With optB86b-vdW, we obtain for Tl3In2Cl7 (P-1) a V/N of 29 A^3/atom.
With r²SCAN+rVV10, we obtain for BaPd2Sb2 (I4/mmm) a V/N of 25 A^3/atom.